{"compound": "La2Rh4Ge3Bi", "space_group": "P-4m2", "method": "r²SCAN", "lanthanum electric field gradient (Vzz) [×10²¹ V/m²]": 6.55, "electric field gradient asymmetry η at the lanthanum nucleus": 0.24, "La quadrupolar coupling constant CQ (absolute value) [MHz]": 32.6, "position of the highest-frequency peak in the lanthanum NQR spectrum [MHz]": 6.95, "bismuth electric field gradient (Vzz) [×10²¹ V/m²]": -44.2, "electric field gradient asymmetry η at the bismuth nucleus": 0.00}
{"compound": "C₁₄H₂₀N₂O₄", "space_group": "C2/c, monoclinic", "method": "r²SCAN+rVV10", "nitrogen electric field gradient (Vzz) [×10²¹ V/m²]": -5.05, "electric field gradient asymmetry η at the nitrogen nucleus": 0.60, "N quadrupolar coupling constant CQ (absolute value) [MHz]": 2.50, "position of the highest-frequency peak in the nitrogen NQR spectrum [MHz]": 2.25}
{"compound": "TaCu2Au3", "space_group": "P4/mmm", "method": "r²SCAN", "tantalum electric field gradient (Vzz) [×10²¹ V/m²]": 13.2, "electric field gradient asymmetry η at the tantalum nucleus": 0.00, "Ta quadrupolar coupling constant CQ (absolute value) [MHz]": 1015, "position of the highest-frequency peak in the tantalum NQR spectrum [MHz]": 217, "copper electric field gradient (Vzz) [×10²¹ V/m²]": 0.47, "electric field gradient asymmetry η at the copper nucleus": 0.00}
{"compound": "CsRaTaS₄", "space_group": "P2₁/m, monoclinic", "method": "r²SCAN+rVV10", "cesium electric field gradient (Vzz) [×10²¹ V/m²]": 2.68, "electric field gradient asymmetry η at the cesium nucleus": 0.80, "Cs quadrupolar coupling constant CQ (absolute value) [MHz]": 0.222, "position of the highest-frequency peak in the cesium NQR spectrum [MHz]": 0.044, "radium electric field gradient (Vzz) [×10²¹ V/m²]": -17.7, "electric field gradient asymmetry η at the radium nucleus": 0.54}
{"compound": "Li₂VWO₆", "space_group": "P1, triclinic", "method": "r²SCAN+U", "vanadium electric field gradient (Vzz) [×10²¹ V/m²]": 8.78, "electric field gradient asymmetry η at the vanadium nucleus": 0.07, "V quadrupolar coupling constant CQ (absolute value) [MHz]": 11.0, "position of the highest-frequency peak in the vanadium NQR spectrum [MHz]": 2.36, "tungsten electric field gradient (Vzz) [×10²¹ V/m²]": 34.3, "electric field gradient asymmetry η at the tungsten nucleus": 0.09}
{"compound": "RbSeF6", "space_group": "R-3m", "method": "r²SCAN", "fluorine electric field gradient (Vzz) [×10²¹ V/m²]": 20.5, "electric field gradient asymmetry η at the fluorine nucleus": 0.07}
{"compound": "CsCa₃Cu₄Cl₁₂", "space_group": "R32, rhombohedral", "method": "r²SCAN+U+rVV10", "cesium electric field gradient (Vzz) [×10²¹ V/m²]": 1.72, "electric field gradient asymmetry η at the cesium nucleus": 0.00, "Cs quadrupolar coupling constant CQ (absolute value) [MHz]": 0.143, "position of the highest-frequency peak in the cesium NQR spectrum [MHz]": 0.031, "calcium electric field gradient (Vzz) [×10²¹ V/m²]": -0.27, "electric field gradient asymmetry η at the calcium nucleus": 0.74}
{"compound": "SrCrAmO₄", "space_group": "I4mm, tetragonal", "method": "r²SCAN+U", "strontium electric field gradient (Vzz) [×10²¹ V/m²]": -5.29, "electric field gradient asymmetry η at the strontium nucleus": 0.10, "Sr quadrupolar coupling constant CQ (absolute value) [MHz]": 39.0, "position of the highest-frequency peak in the strontium NQR spectrum [MHz]": 6.50, "chromium electric field gradient (Vzz) [×10²¹ V/m²]": 3.63, "electric field gradient asymmetry η at the chromium nucleus": 0.26}
{"compound": "NaLiHfF₆", "space_group": "P-31c, trigonal", "method": "r²SCAN", "sodium electric field gradient (Vzz) [×10²¹ V/m²]": 0.031, "electric field gradient asymmetry η at the sodium nucleus": 0.00, "Na quadrupolar coupling constant CQ (absolute value) [MHz]": 0.078, "position of the highest-frequency peak in the sodium NQR spectrum [MHz]": 0.039, "lithium electric field gradient (Vzz) [×10²¹ V/m²]": -0.059, "electric field gradient asymmetry η at the lithium nucleus": 0.00}
{"compound": "C₁₅H₁₂N₂O", "space_group": "P-1, triclinic", "method": "r²SCAN+rVV10", "oxygen electric field gradient (Vzz) [×10²¹ V/m²]": 17.1, "electric field gradient asymmetry η at the oxygen nucleus": 0.63, "O quadrupolar coupling constant CQ (absolute value) [MHz]": 10.6, "position of the highest-frequency peak in the oxygen NQR spectrum [MHz]": 2.97}
{"compound": "AgCoScF₆", "space_group": "P-31c, trigonal", "method": "r²SCAN+U", "scandium electric field gradient (Vzz) [×10²¹ V/m²]": 2.42, "electric field gradient asymmetry η at the scandium nucleus": 0.00, "Sc quadrupolar coupling constant CQ (absolute value) [MHz]": 12.9, "position of the highest-frequency peak in the scandium NQR spectrum [MHz]": 2.75, "fluorine electric field gradient (Vzz) [×10²¹ V/m²]": -4.62, "electric field gradient asymmetry η at the fluorine nucleus": 0.56}
{"compound": "BiNiO₃ (bismuth nickel oxide)", "space_group": "R-3, rhombohedral", "method": "r²SCAN+U", "bismuth electric field gradient (Vzz) [×10²¹ V/m²]": 17.4, "electric field gradient asymmetry η at the bismuth nucleus": 0.00, "Bi quadrupolar coupling constant CQ (absolute value) [MHz]": 177, "position of the highest-frequency peak in the bismuth NQR spectrum [MHz]": 29.5, "nickel electric field gradient (Vzz) [×10²¹ V/m²]": 0.06, "electric field gradient asymmetry η at the nickel nucleus": 0.00}